Crystal  Space group  Method  Result
Y₄Fe₃C₅  #12  r2SCAN  avg. Bader vol. (Y) 15.4 Å3; avg. Bader vol. (Fe) 17.4 Å3; avg. Bader vol. (C) 13.6 Å3
SrLaAu₁₀  #47  r2SCAN  avg. Bader vol. (Sr) 19.0 Å3; avg. Bader vol. (La) 22.4 Å3; avg. Bader vol. (Au) 21.3 Å3
Hf₂NiIr₃Si₄  #115  r2SCAN  avg. Bader vol. (Hf) 13.5 Å3; avg. Bader vol. (Ni) 11.8 Å3; avg. Bader vol. (Ir) 23.7 Å3; avg. Bader vol. (Si) 10.2 Å3
LaPdIn  #62  r2SCAN  avg. Bader vol. (La) 23.2 Å3; avg. Bader vol. (Pd) 25.3 Å3; avg. Bader vol. (In) 23.9 Å3
YSc₆Se₈  #225  r2SCAN  avg. Bader vol. (Y) 14.7 Å3; avg. Bader vol. (Sc) 11.5 Å3; avg. Bader vol. (Se) 30.5 Å3
Tl₅FeCl₈  #216  r2SCAN+U+rVV10  avg. Bader vol. (Tl) 33.7 Å3; avg. Bader vol. (Fe) 11.3 Å3; avg. Bader vol. (Cl) 35.2 Å3
Ca₂PoI₂  #164  r2SCAN+rVV10  avg. Bader vol. (Ca) 14.9 Å3; avg. Bader vol. (Po) 52.2 Å3; avg. Bader vol. (I) 53.5 Å3
In₂Zr₃Te₆  #12  r2SCAN+rVV10  avg. Bader vol. (In) 27.0 Å3; avg. Bader vol. (Zr) 15.8 Å3; avg. Bader vol. (Te) 39.1 Å3
CaPd₈Cu₄  #139  r2SCAN  avg. Bader vol. (Ca) 12.8 Å3; avg. Bader vol. (Pd) 16.9 Å3; avg. Bader vol. (Cu) 11.6 Å3
C₂₂H₄₄N₂O₄  #2  r2SCAN+rVV10  avg. Bader vol. (C) 7.8 Å3; avg. Bader vol. (H) 6.4 Å3; avg. Bader vol. (O) 15.8 Å3; avg. Bader vol. (N) 13.5 Å3
Sr5In4Sn  P4/mmm  r2SCAN  avg. Bader vol. (Sr) 21.8 Å3; avg. Bader vol. (In) 44.5 Å3; avg. Bader vol. (Sn) 46.8 Å3
Y₂RhIn₃  #25  r2SCAN  avg. Bader vol. (Y) 17.0 Å3; avg. Bader vol. (Rh) 25.9 Å3; avg. Bader vol. (In) 27.8 Å3
Ca₈In₂SiN₄  #72  r2SCAN  avg. Bader vol. (Ca) 16.1 Å3; avg. Bader vol. (In) 64.3 Å3; avg. Bader vol. (Si) 3.4 Å3; avg. Bader vol. (N) 19.5 Å3
FrP₂IO₈  #12  r2SCAN  avg. Bader vol. (Fr) 41.6 Å3; avg. Bader vol. (P) 3.0 Å3; avg. Bader vol. (I) 12.6 Å3; avg. Bader vol. (O) 16.6 Å3
Ca2AuAl3  P63/mmc  r2SCAN  avg. Bader vol. (Ca) 14.1 Å3; avg. Bader vol. (Au) 35.1 Å3; avg. Bader vol. (Al) 19.8 Å3
Pd9PtAu2  P4/mmm  r2SCAN  avg. Bader vol. (Pd) 14.8 Å3; avg. Bader vol. (Pt) 16.9 Å3; avg. Bader vol. (Au) 17.2 Å3
Zr₂NbGa₂  #127  r2SCAN  avg. Bader vol. (Zr) 15.7 Å3; avg. Bader vol. (Nb) 21.6 Å3; avg. Bader vol. (Ga) 20.8 Å3
AgHg2I  R3m  r2SCAN+rVV10  avg. Bader vol. (Ag) 23.3 Å3; avg. Bader vol. (Hg) 33.9 Å3; avg. Bader vol. (I) 43.8 Å3
Be₂MnF₆  #15  r2SCAN+U  avg. Bader vol. (Be) 1.3 Å3; avg. Bader vol. (Mn) 10.4 Å3; avg. Bader vol. (F) 15.1 Å3
ZnMnO₂  #33  r2SCAN+U  avg. Bader vol. (Zn) 10.6 Å3; avg. Bader vol. (Mn) 11.8 Å3; avg. Bader vol. (O) 13.9 Å3
Ag₂ZrF₆  #14  r2SCAN  avg. Bader vol. (Ag) 20.4 Å3; avg. Bader vol. (Zr) 9.8 Å3; avg. Bader vol. (F) 15.5 Å3
Fe₅(PO₄)₂(P₂O₇)₂  #4  r2SCAN+U  avg. Bader vol. (Fe) 8.3 Å3; avg. Bader vol. (P) 2.8 Å3; avg. Bader vol. (O) 15.6 Å3
AgNiCl₂F₃  #15  r2SCAN+U  avg. Bader vol. (Ag) 15.1 Å3; avg. Bader vol. (Ni) 9.1 Å3; avg. Bader vol. (Cl) 25.8 Å3; avg. Bader vol. (F) 14.0 Å3
PaSnN  #129  r2SCAN  avg. Bader vol. (Pa) 19.6 Å3; avg. Bader vol. (Sn) 28.9 Å3; avg. Bader vol. (N) 12.5 Å3
AgPd₃Se₆  #11  r2SCAN  avg. Bader vol. (Ag) 20.7 Å3; avg. Bader vol. (Pd) 17.8 Å3; avg. Bader vol. (Se) 24.8 Å3
Hf₂MoNi  #123  r2SCAN  avg. Bader vol. (Hf) 14.6 Å3; avg. Bader vol. (Mo) 20.7 Å3; avg. Bader vol. (Ni) 18.1 Å3
Cs3MoF6  Fm-3m  r2SCAN+U  avg. Bader vol. (Cs) 36.9 Å3; avg. Bader vol. (Mo) 12.6 Å3; avg. Bader vol. (F) 17.3 Å3
La₃Ag₅Zn₆  #71  r2SCAN  avg. Bader vol. (La) 23.0 Å3; avg. Bader vol. (Ag) 23.0 Å3; avg. Bader vol. (Zn) 17.2 Å3
NiFeO(PO₄)  #62  r2SCAN+U  avg. Bader vol. (Ni) 9.2 Å3; avg. Bader vol. (Fe) 7.9 Å3; avg. Bader vol. (P) 2.7 Å3; avg. Bader vol. (O) 13.4 Å3
CeCmV₂O₈  #119  r2SCAN+U  avg. Bader vol. (Ce) 16.9 Å3; mean Bader volume per curium atom 16.6 Å3; avg. Bader vol. (V) 7.5 Å3; avg. Bader vol. (O) 15.7 Å3
RhPt₂Ge₃  #167  r2SCAN  avg. Bader vol. (Rh) 17.3 Å3; avg. Bader vol. (Pt) 19.8 Å3; avg. Bader vol. (Ge) 14.4 Å3
C₅H₁₈Cl₃N₅O₃RuS  #4  r2SCAN+rVV10  avg. Bader vol. (Ru) 12.9 Å3; avg. Bader vol. (C) 10.4 Å3; avg. Bader vol. (O) 19.3 Å3; avg. Bader vol. (N) 13.2 Å3; avg. Bader vol. (H) 3.7 Å3; avg. Bader vol. (S) 10.3 Å3